## Sr2AlNbO6 (strontium aluminum niobate) in P4/mmm, -2% biaxial strain in the (100) plane
DFT (r2SCAN) results
energy relative to the unstrained cell: 12.02 meV/atom
mean in-plane stress, positive in tension: -8.360 GPa

## Cd5HgS3Te3 in P3m1, +2% biaxial strain in the (11-20) plane, other dimensions held
DFT (PBE) results
energy relative to the unstrained cell: 6.104 meV/atom
mean in-plane stress, positive in tension: 1.714 GPa

## Fe6PtGe in P4/mmm, -1.6% uniaxial strain along [001]
SevenNet-l3i5 (machine-learned potential) results
remark: doubtful: it relaxed to a cell whose proportions differ from the given one's by over 8%
energy relative to the unstrained cell: 0.483 meV/atom
uniaxial stress, positive in tension: -0.678 GPa

## α-tungsten(VI) oxide in P4/nmm, +1.5% biaxial strain in the (001) plane, other dimensions held
DFT (PBEsol) results
energy relative to the unstrained cell: 10.12 meV/atom
mean in-plane stress, positive in tension: 8.018 GPa

## Ga4AlAs4Sb in Imm2, -2.4% uniaxial strain along [001]
DFT (PBE) results
energy relative to the unstrained cell: 3.014 meV/atom
uniaxial stress, positive in tension: -1.566 GPa

## 8H-silicon carbide in P63mc, -4.5% uniaxial strain along [0001], other dimensions held
EDIP (force field) results
energy relative to the unstrained cell: 30.57 meV/atom
uniaxial stress, positive in tension: -21.26 GPa

## Y2GeO5 (yttrium oxyorthogermanate) in C2/c, +1.6% biaxial strain in the (001) plane
PET-OMAD-S (machine-learned potential) results
energy relative to the unstrained cell: 4.395 meV/atom
mean in-plane stress, positive in tension: 3.096 GPa

## 3C-germanium carbide, +2% biaxial strain in the (001) plane, other dimensions held
DFT (PBE) results
energy relative to the unstrained cell: 11.85 meV/atom
mean in-plane stress, positive in tension: 7.534 GPa

## PdNiSi in P-62m, +4.5% uniaxial strain along [0001]
DFT (PBEsol) results
remark: doubtful
energy relative to the unstrained cell: 5.841 meV/atom

## Sn3PtS8 in R-3m, +1.6% biaxial strain in the (0001) plane, other dimensions held
PET-OMAD-S (machine-learned potential) results
energy relative to the unstrained cell: 3.106 meV/atom
mean in-plane stress, positive in tension: 1.350 GPa

## CoPt2Ni2Si4 in P3m1, +1% uniaxial strain along [0001], other dimensions held
SevenNet-0 (machine-learned potential) results
energy relative to the unstrained cell: 0.982 meV/atom
uniaxial stress, positive in tension: 2.201 GPa

## Ba2SrSn3O9 in P4/mmm, -3% biaxial strain in the (001) plane
PET-MAD-S 1.6+D3(BJ) (machine-learned potential) results
energy relative to the unstrained cell: 29.87 meV/atom
mean in-plane stress, positive in tension: -12.41 GPa